* LaAgGa₆ in P4/mmm, neutral silver vacancy (V(Ag)), supercell size: 32 atoms, reference: pure elements: DFT-r2SCAN formation energy 0.3 eV
* V₃Cr₅ in P4/mmm, (110) surface, t_film = 10.1 Å: DFT-HSE06 (remark: doubtful: it includes the strain energy of another functional's geometry) surface energy 3.5 J/m²
* InZnVF₆ in P312, (112̄0) surface, t_film = 5.3 Å: PBEsol+U largest spin moment on one atom 1.876 μB
* VMo₂CrO₆ in R3, chromium-site manganese (Mn(Cr)), substitution level 1/4: mBEEF (remark: doubtful) net spin moment of the cell 3 μB, largest spin moment on one atom 2.237 μB
* Mg₅GaSn in P4/mmm, gallium-site indium (In(Ga)), substitution level 1/8: DFT-PBEsol (remark: doubtful) density of states within about 0.4 eV of the Fermi level 0.291 states/eV per atom
* PdZrMoSe₆ in Cm, 2D sheet, 2L: rVV10 density of states within about 0.2 eV of the Fermi level 0.307 states/eV per atom
* V4Pt5Au in P4/mmm, (110) surface, 7.6 Å film: DFT-r2SCAN mean distance to the nearest neighbour 2.603 Å, distance between the film's outermost nuclei 6.245 Å, shortest distance between two atoms 2.508 Å
* CoNi₄ in I4/m: DFT-PBEsol volume 10 Å³ per atom
* Hf3InN in Cmcm: MGGAC density of states within about 0.4 eV of the Fermi level 0.462 states/eV per atom
* RhNbSe₂Te₂ in Pm, 2D sheet, 1L: r2SCAN+rVV10 (remark: doubtful) electron affinity 5.0 eV
* MgPd₂Au₅ in Pbam, palladium-site silver (Ag(Pd)), substitution level 1/8: MS-B86bl density of states within about 0.4 eV of the Fermi level 0.279 states/eV per atom
* Ba₂Au₅SbAs₂ in P4̄m2: DFT-r2SCAN (remark: doubtful) density of states within about 0.4 eV of the Fermi level 0.285 states/eV per atom
* TiNi₅ in Cmmm, (010) surface, t_film = 10.5 Å: SevenNet-l3i5 (machine-learned potential) surface energy 1.8 J/m²
* TiNb₄WC₄ in P1̄, titanium-site scandium (Sc(Ti)), substitution level 1/4: DFT-HSE06 substitution energy 0.4 eV
* LiH2SeI in Pmma, As substituting for Se, 1 in 8: DFT-PBEsol lattice constant a 7.245 Å, lattice constant b 4.233 Å, lattice constant c 6.568 Å, mean distance from the doped site to its 2 nearest neighbours 1.532 Å, change in volume per atom -0.191 %
* Ti2GeO6 in P42/mnm: DFT-r2SCAN mean electron effective mass 1.26 electron masses